Simulation summary

Within r2SCAN meta-GGA, Nb3V in Fm-3m is found to have a bulk elastic modulus of 157 GPa.